{"compound": "Pb₃SnSSe₃", "space_group": "Pmm2", "system": "Se-site P (P_Se) (site 2 of 3), 1 out of 12", "method": "DFT-HSE06", "calculated gap between the highest occupied and lowest unoccupied levels [eV]": 0.000}
{"compound": "NaAuS₂O₈", "space_group": "P2₁/c", "method": "MS1", "calculated gap between the highest occupied and lowest unoccupied levels [eV]": 2.499}
{"compound": "ordered Cs₀.₇₅Rb₀.₂₅Br", "space_group": "I4/mmm", "system": "neutral Br self-interstitial (Brᵢ), 32-atom simulation cell", "method": "DD-RSH-CAM", "calculated gap between the highest occupied and lowest unoccupied levels [eV]": 4.102, "net spin magnetic moment per cell [Bohr magnetons]": 1, "largest atomic spin magnetic moment [Bohr magnetons]": 0.435}
{"compound": "In₃AlAs₂Sb₂", "space_group": "C2", "system": "Al-site Zn (Zn_Al), 1 out of 5", "method": "DFT-PBEsol", "calculated gap between the highest occupied and lowest unoccupied levels [eV]": 0.000}
{"compound": "cobalt technetium chloride (CoTcCl₆)", "space_group": "P-31m", "system": "neutral Cl vacancy defect (v_Cl), 24-atom simulation cell", "method": "vdW-DF-cx", "remark": "doubtful: the moment doesn't fit the electron count, so bands are partly filled on this k-mesh", "calculated gap between the highest occupied and lowest unoccupied levels [eV]": 0.000}
{"compound": "ordered Sn₀.₁₈₇₅Ge₀.₆₈₇₅Si₀.₁₂₅", "space_group": "P3m1", "system": "Ge-site Sb (Sb_Ge) (site 8 of 11), 1 out of 33", "method": "DFT-HSE06", "calculated gap between the highest occupied and lowest unoccupied levels [eV]": 0.000}
{"compound": "In₂Ga₅As₅Sb₂", "space_group": "Cm", "method": "DFT-HSE06", "calculated gap between the highest occupied and lowest unoccupied levels [eV]": 0.105}
{"compound": "yttrium scandium nitride (Y₃Sc₄N₇)", "space_group": "I4mm", "system": "N-site O (O_N) (site 7 of 7), 7.14% O doping", "method": "DFT-r2SCAN", "calculated gap between the highest occupied and lowest unoccupied levels [eV]": 0.000}
{"compound": "ZnSnPSb", "space_group": "I212121", "system": "Se substituting for P, 1 in 8", "method": "DFT (LDA)", "calculated gap between the highest occupied and lowest unoccupied levels [eV]": 0.000}
{"compound": "zinc molybdate", "space_group": "P2/c", "system": "Zn-site Fe (Fe_Zn), 1 out of 4", "method": "r²SCAN+rVV10", "calculated gap between the highest occupied and lowest unoccupied levels [eV]": 0.310}
{"compound": "In4Ga3AlSb8", "space_group": "Pm", "system": "neutral Sb vacancy (site 2 of 8), 32-atom cell", "method": "DFT-PBEsol", "calculated gap between the highest occupied and lowest unoccupied levels [eV]": 0.000}
{"compound": "lanthanum silver oxide (LaAgO)", "space_group": "P4/nmm", "system": "Ag-site Pb (Pb_Ag), 1 out of 8", "method": "DFT-HSE06", "calculated gap between the highest occupied and lowest unoccupied levels [eV]": 0.000}
{"compound": "GeBiSbTe₄", "space_group": "P2", "system": "neutral Sb self-interstitial (Sbᵢ), 28-atom simulation cell", "method": "DFT-HSE06", "calculated gap between the highest occupied and lowest unoccupied levels [eV]": 0.000}
{"compound": "magnesium cadmium zinc oxide (MgCd₃Zn₂O₆)", "space_group": "Pm", "system": "Mg-site In (In_Mg), 1 out of 4", "method": "DFT-PBEsol", "calculated gap between the highest occupied and lowest unoccupied levels [eV]": 0.000}
{"compound": "KAuI₄O₁₂", "space_group": "P1", "system": "I-site Sn (Sn_I) (site 3 of 4), 12.5% Sn doping", "method": "CAM-B3LYP", "calculated gap between the highest occupied and lowest unoccupied levels [eV]": 4.220, "net spin magnetic moment per cell [Bohr magnetons]": 1, "largest atomic spin magnetic moment [Bohr magnetons]": 0.322}
{"compound": "Sr4HgPb2", "space_group": "R-3m", "system": "In substituting for Pb, 1 in 8", "method": "DFT-PBEsol", "calculated gap between the highest occupied and lowest unoccupied levels [eV]": 0.000}
{"compound": "chromium diarsenide", "space_group": "Pnn2", "system": "As-site S (S_As), 1 out of 24", "method": "DFT-HSE06", "calculated gap between the highest occupied and lowest unoccupied levels [eV]": 0.000}
{"compound": "stannite copper cadmium germanium selenide", "space_group": "I-42m", "system": "Se-site Sb (Sb_Se), 1 out of 16", "method": "DFT-r2SCAN", "calculated gap between the highest occupied and lowest unoccupied levels [eV]": 0.000}
{"compound": "cesium bismuth bromide (CsBi₂Br₇)", "space_group": "P-1", "system": "neutral Br vacancy defect (v_Br) (site 4 of 7), 40-atom simulation cell", "method": "PBE0-1/3", "calculated gap between the highest occupied and lowest unoccupied levels [eV]": 2.535, "net spin magnetic moment per cell [Bohr magnetons]": 1, "largest atomic spin magnetic moment [Bohr magnetons]": 0.325}
{"compound": "Ga4Al4N7P", "space_group": "Cm", "system": "neutral N vacancy (site 2 of 7), 32-atom cell", "method": "DFT (LDA)", "calculated gap between the highest occupied and lowest unoccupied levels [eV]": 0.000}
{"compound": "silver copper bismuth fluoride (AgCu₂BiF₈)", "space_group": "I-4", "method": "HSEsol", "calculated gap between the highest occupied and lowest unoccupied levels [eV]": 3.042, "largest atomic spin magnetic moment [Bohr magnetons]": 0.820}
{"compound": "WSTe", "system": "neutral W-on-Te antisite in a sheet, 48-atom cell", "method": "r²SCAN+rVV10", "calculated gap between the highest occupied and lowest unoccupied levels [eV]": 0.206}
{"compound": "ordered Sn₀.₁Ge₀.₂Si₀.₇", "space_group": "P1", "system": "neutral Si vacancy defect (v_Si) (site 2 of 7), 30-atom simulation cell", "method": "MS0", "remark": "doubtful: the moment doesn't fit the electron count, so bands are partly filled on this k-mesh", "calculated gap between the highest occupied and lowest unoccupied levels [eV]": 0.000}
{"compound": "In₇PAsSb₅", "space_group": "P1", "method": "DFT-HSE06", "calculated gap between the highest occupied and lowest unoccupied levels [eV]": 0.171}